Within DFT-PBEsol, rhombohedral Cs2 F3 O3 Rb1 W1 (R3, no. 146) (remark: doubtful) is found to have a hole mass (harmonic mean over directions) of 5.361 m_e.
tetragonal Pd1 Si3 Sr1 (I4mm, no. 107) was studied in r2SCAN+SOC, where its density of states within about 0.2 eV of the Fermi level equals 0.316 states/eV per atom.
Within WC, HfTiVN3 (P3m1) is found to have a volume of 9.9 Å³/atom.
BaSrMg4In2Ga2 (Amm2) was studied in DFT-PBEsol, where its formation energy equals -0.33 eV/atom.
rhombohedral As2 Ga5 N3 (R3m, no. 160) (P = 2.5 GPa) was studied in HISS, where its calculated band gap equals 0.00 eV.
rhombohedral Be1 Cd5 Te6 (R3, no. 146) was studied in DFT-PBEsol, where its elastic Debye temperature equals 175.2 K.
orthorhombic Ge1 Si1 Ti1 (Cmmm, no. 65) was studied in DFT-HSE06, where its calculated band gap equals 0.00 eV.
Within r2SCANh+SOC, rhombohedral ordered Ca2AsCl0.5I0.5 (R-3m, no. 166) is found to have a volume of 28.8 Å³/atom.